crystal  space group  system  method  remark  result  expt.
cubic Ir4CrV3Hf8  Pm-3m  -  r2SCAN  -  net magnetic moment μ 0.43 Bohr magnetons per atom  -
Ca2SeF2  P-3m1  -  SevenNet-l3i5 (machine-learned potential)  -  G_VRH 32.01 GPa; Hill-averaged Young's modulus 80.37 GPa; C11 86.58 GPa; C12 29.44 GPa; C13 39.60 GPa; C33 108.4 GPa  -
UAgSb2  P4/nmm  -  HISS  -  computed E_gap 0.00 eV  -
tetragonal AlInIr2Ti2Mg2  P-4m2  +1% biaxial strain in the (001) plane  HSEsol  -  computed minimum direct energy gap 1.561 eV; median energy of optical transitions 3.214 eV  -
tetragonal GaZnAu4Ce  P42/mmc  -  PBEsol  -  heat of formation -0.47 eV atom⁻¹  -
tetragonal TaP (tantalum monophosphide)  I41md  -1% uniaxial strain along [001]  PET-OMAD-S+D3(BJ) (machine-learned potential)  -  volume 14.9 Å^3/atom  -
tetragonal AgPt8  I4/mmm  -  PBEsol  -  heat of formation 0.02 eV atom⁻¹  -
orthorhombic SnVW2S8  Imm2  -2.25% biaxial strain in the (010) plane, other dimensions held  HSE12s  -  computed E_gap 0.00 eV  -
monoclinic Cu2Ni3Co3Nb4  Pm  -  PET-OMat-S (machine-learned potential)  -  wavenumber of the lowest-lying optical phonon at the Brillouin zone centre (negative if imaginary) 47.33 cm^-1  -
tetragonal Ni10RhCo  I4/mmm  -  mBEEF  -  near-Fermi-level density of states (DOS, window half-width ≈ 0.4 eV) 0.998 states/eV per atom; spin polarization near the Fermi level -71.90 %; maximum local spin moment 2.083 Bohr magnetons  -
tetragonal NiPdPtFe  I-4m2  -  PBEsol  -  near-Fermi-level density of states (DOS, window half-width ≈ 0.2 eV) 0.984 states/eV per atom; average vF 2.789 10⁵ m/s; spin polarization near the Fermi level -47.37 %; maximum local spin moment 3.030 Bohr magnetons; magneto-crystalline anisotropy energy per atom (positive values indicate an easy axis) 0.333 meV per atom; uniaxial magnetocrystalline anisotropy constant Ku (positive for easy axis) 4.106 MJ/m³  -
rhombohedral Zn4CuLi3Pd4Ba4  R3m  -  PBEsol  -  compression modulus 43 GPa  -
tetragonal In2AgPt3  P4/mmm  -  optB88-vdW  -  near-Fermi-level density of states (DOS, window half-width ≈ 0.2 eV) 0.411 states/eV per atom  -
hexagonal Ni7Mo  P-6m2  -0.5% biaxial strain in the (0001) plane  PET-OMat-S (machine-learned potential)  -  volume 11.2 Å^3/atom  -
tetragonal calcium titanium oxide perovskite  -  +1.5% shear strain between [100] and [001]  PBEsol  -  computed E_gap 2.36 eV  unstrained CaTiO3 (Pnma): band gap = 3.5 eV (approximate value)
orthorhombic SnCuNiPd  Pmmm  -  PBEsol  without LO-TO splitting  highest phonon wavenumber at q = 0 (without LO–TO splitting) 232 cm^-1  -